At the PBE level, a Te dopant on a Se site (next to 3 Pt) in PtS₄Se₂Sn₂ (P3m1, No. 156) (site fraction 1/8) (remark: doubtful: it includes the strain energy of another functional's geometry) shows a substitution energy of 0.3 eV.